Simulation summary

We ran PET-MAD-S 1.6 (machine-learned potential) on a neutral missing Ag atom (site 4 of 4) in silver tin antimonide (Ag6SnSb) (Pmm2) (relative to the pure elements, supercell of 32 atoms) and found that its formation energy is 0.39 eV.